Calculated properties

Task: estimate the HSE06 result for lithium aluminum iodide in I$\bar{4}$.
Answer: bulk modulus 4 GPa

Task: estimate the PBEsol result for EuLiSF in P4/nmm.
Answer: bulk modulus 57 GPa

Q: What does PET-MAD-S 1.6+D3(BJ) (machine-learned potential) give for Te$_{4}$Sb$_{3}$AsCl$_{4}$ in Cm?
A: The bulk modulus is 15 GPa.

Q: What does EAM (force field) give for Fe4Ni5 in I4/mmm?
A: The bulk modulus is 144 GPa.